Simulation summary

- α-quartz SiO2, V_Si-F_O pair, charge -2, spin 1/2, about C1 symmetry: HSE06 hybrid DFT (remark: HSE06, which gave the structure, may spread the hole too far) net spin on all the F atoms 0.00 electrons, net spin on all the O atoms 0.98 electrons, net spin on all the Si atoms 0.02 electrons